1. triclinic Ba<sub>8</sub>Ca<sub>7</sub>HgMo<sub>8</sub>F<sub>56</sub> (P1, triclinic), (010) facet: r2SCAN+U surface formation energy 0.48 J/m^2